* La₁₀Si₈O₃ (space group P6/mmm): r2SCAN energy liberated by reaction with solid Al 0.64 eV per Al atom, weight gain in the first step of aluminum uptake 13.0 %